DFT results

With PBE+rVV10L, we obtain for an ultrathin sheet of WMo2S4Te2 an E_vac − E_VBM of 5.2 eV.
Calculations on the In2PAs (001) surface (space group P213, no. 198) (3.7 Å thin film) with DFT-PBE yield an E_vac − E_VBM of 5.4 eV.
Calculations on an ultrathin sheet of MnPtSe2S2 with DFT (LDA) yield an E_vac − E_VBM of 5.9 eV.
With vdW-DF-cx, we obtain for the (010) surface of HfTiO4 (space group Pc) (10.0 Å film) an E_vac − E_VBM of 7.3 eV.